First-principles data

YCoPd<sub>2</sub>Ga<sub>4</sub> (R-3m, No. 166)
functional: r²SCAN
cell volume per atom: 16.4 Å³/atom